First-principles data

bare cubic TaN(100), distorted, MoCl5 adsorbed on a full inhibitor layer of butylphosphonic acid (bound by BuPO3H2 → PC4H10O3* + ½ H2; 5.2 per nm²), less one molecule per cell,, surface cell area 1.54 nm², p = 10 Pa / transition-state theory on optB88-vdW//r2SCAN+rVV10 (remark: not checked against measurements; each molecule is taken to wait as the bound ion; its electronic state is in doubt; the adsorbed precursor is ionized, so this holds only at about one per cell; the ideal slab's distortion is peculiar to this cell; the reference layer relaxed to a lower form; with estimated vibrations) / log10 θ_mol,eq (fractional, non-reactive) at 400 °C: 0.0
clean NiAl(110), bis(ethylcyclopentadienyl)ruthenium adsorbed on a full inhibitor layer of butanethiol (bound by BuSH → C4H9S* + ½ H2; 6.5 per nm²), surface cell area 0.92 nm², p = 10 Pa / transition-state theory on optB88-vdW//r2SCAN+rVV10 (remark: not checked against measurements; crowded by its periodic images; with estimated vibrations) / log10 θ_mol,eq (fractional, non-reactive) at 250 °C: -5.9